Calculated properties

1. chalcopyrite zinc tin phosphide [I-42d, no. 122], structure from r2SCAN relaxation: HSE06, changed by as much as spin-orbit coupling changes the semilocal one theoretical band gap 1.66 eV; vs experiment: band gap = 1.66 eV (chalcopyrite, at Γ)